CaLaPt2 (space group Amm2, No. 38) by DFT (r2SCAN) → superconducting temperature at other mu star (0.10) 0.00 K, superconducting temperature at other mu star (0.16) 0.00 K
WP2 (tungsten diphosphide) (space group Cmc21, No. 36) by PBEsol with spin–orbit coupling → superconducting temperature at other mu star (0.10) 0.00 K, superconducting temperature at other mu star (0.16) 0.00 K
ω-hafnium by DFT (r2SCAN) → superconducting temperature at other mu star (0.10) 0.33 K, superconducting temperature at other mu star (0.16) 0.00 K
ZrRh (space group Pnma, No. 62) by DFT (r2SCAN) → superconducting temperature at other mu star (0.10) 0.00 K, superconducting temperature at other mu star (0.16) 0.00 K
SrAu3Ge (space group P4/nmm, No. 129) by DFT (r2SCAN) → superconducting temperature at other mu star (0.10) 4.8 K, superconducting temperature at other mu star (0.16) 3.5 K
La12Ni6Zn (space group Im-3) by DFT (r2SCAN) → superconducting temperature at other mu star (0.10) 5.4 K, superconducting temperature at other mu star (0.16) 3.8 K
ZrIn3 (space group I4/mmm) by DFT (r2SCAN) → superconducting temperature at other mu star (0.10) 0.00 K, superconducting temperature at other mu star (0.16) 0.00 K
CsCl-type MgAu by PBEsol with spin–orbit coupling → superconducting temperature at other mu star (0.10) 0.43 K, superconducting temperature at other mu star (0.16) 0.00 K
MgAg2In (space group Fm-3m) by DFT (r2SCAN) → superconducting temperature at other mu star (0.10) 0.00 K, superconducting temperature at other mu star (0.16) 0.00 K
La2GaP (space group Cmcm, No. 63) by DFT (r2SCAN) → superconducting temperature at other mu star (0.10) 0.17 K, superconducting temperature at other mu star (0.16) 0.00 K
BaZnGe (space group P63/mmc, No. 194) by DFT (r2SCAN) → superconducting temperature at other mu star (0.10) 0.00 K, superconducting temperature at other mu star (0.16) 0.00 K
SrPdGeN (space group P4/nmm) by DFT (r2SCAN) → superconducting temperature at other mu star (0.10) 0.64 K, superconducting temperature at other mu star (0.16) 0.00 K
Y2HfN3 (space group Immm, No. 71) by PBEsol with spin–orbit coupling → superconducting temperature at other mu star (0.10) 0.92 K, superconducting temperature at other mu star (0.16) 0.00 K
ordered Hf0.25Zr0.75C (space group Pm-3m, No. 221) by PBEsol with spin–orbit coupling → superconducting temperature at other mu star (0.10) 0.00 K, superconducting temperature at other mu star (0.16) 0.00 K
ZrZn2Ge2 (space group Cmcm, No. 63) by DFT (r2SCAN) → superconducting temperature at other mu star (0.10) 0.88 K, superconducting temperature at other mu star (0.16) 0.15 K
ScNi4Sn (space group F-43m, No. 216) by DFT (r2SCAN) → superconducting temperature at other mu star (0.10) 0.46 K, superconducting temperature at other mu star (0.16) 0.00 K
Nb3B4 (space group Immm, No. 71) by DFT (r2SCAN) → superconducting temperature at other mu star (0.10) 0.66 K, superconducting temperature at other mu star (0.16) 0.00 K
Ti3Mn2Pt (space group P4/mmm, No. 123) by PBEsol with spin–orbit coupling → superconducting temperature at other mu star (0.10) 0.00 K, superconducting temperature at other mu star (0.16) 0.00 K
TiP-type HfP (space group P63/mmc) by DFT (r2SCAN) → superconducting temperature at other mu star (0.10) 0.00 K, superconducting temperature at other mu star (0.16) 0.00 K
Zr6Pt7Al16 (space group Fm-3m, No. 225) by DFT (r2SCAN) → superconducting temperature at other mu star (0.10) 2.1 K, superconducting temperature at other mu star (0.16) 0.72 K
RhIrAl2 (space group Fm-3m, No. 225) by PBEsol with spin–orbit coupling → superconducting temperature at other mu star (0.10) 0.00 K, superconducting temperature at other mu star (0.16) 0.00 K
η-Ti3Zn3O by DFT (r2SCAN) → superconducting temperature at other mu star (0.10) 5.1 K, superconducting temperature at other mu star (0.16) 2.0 K
CaLaCuSi3 (space group Fmmm, No. 69) by DFT (r2SCAN) → superconducting temperature at other mu star (0.10) 1.0 K, superconducting temperature at other mu star (0.16) 0.15 K
CuInSn (space group F-43m, No. 216) by DFT (r2SCAN) → superconducting temperature at other mu star (0.10) 0.55 K, superconducting temperature at other mu star (0.16) 0.00 K
Zr3PtCu2Al3 (space group P-62m, No. 189) by PBEsol with spin–orbit coupling → superconducting temperature at other mu star (0.10) 0.00 K, superconducting temperature at other mu star (0.16) 0.00 K
Pd5AlSi (space group P4/mmm) by DFT (r2SCAN) → superconducting temperature at other mu star (0.10) 0.00 K, superconducting temperature at other mu star (0.16) 0.00 K
Zr4GaN2 (space group Cmcm, No. 63) by DFT (r2SCAN) → superconducting temperature at other mu star (0.10) 0.35 K, superconducting temperature at other mu star (0.16) 0.00 K
La2Ru2Zn3 (space group C2/m, No. 12) by DFT (r2SCAN) → superconducting temperature at other mu star (0.10) 3.5 K, superconducting temperature at other mu star (0.16) 1.8 K
ThRhGa (space group P-62m, No. 189) by PBEsol with spin–orbit coupling → superconducting temperature at other mu star (0.10) 0.44 K, superconducting temperature at other mu star (0.16) 0.00 K
LaPt2Zn2 (space group I4/mmm, No. 139) by PBEsol with spin–orbit coupling → superconducting temperature at other mu star (0.10) 0.71 K, superconducting temperature at other mu star (0.16) 0.20 K
Sc8CN3 (space group R-3m, No. 166) by DFT (r2SCAN) → superconducting temperature at other mu star (0.10) 0.00 K, superconducting temperature at other mu star (0.16) 0.00 K
Sc4NbRu5 (space group P4/mmm, No. 123) by DFT (r2SCAN) → superconducting temperature at other mu star (0.10) 0.00 K, superconducting temperature at other mu star (0.16) 0.00 K